Calculated properties

crystal; space group; method; remark; mixing enthalpy with respect to R3m Pb2CGe and R3m Sn2CGe [meV atom⁻¹]
SnPbCGe; R3m, #160; PET-MAD-S 1.6 (machine-learned potential); doubtful: the cell and its end members may not have kept one structure; -22.31